First-principles data

| formula | system | theory | mixing enthalpy ΔH_mix with respect to ZrSnSe4 and ZrSnS4 in the same 2D structure [meV/atom] |
|---|---|---|---|
| ZrSnSe2S2 | sheet | DFT (LDA) | 17.15 |
| ZrSnSeS3 | sheet | PET-MAD-S 1.6 (machine-learned potential) | 7.665 |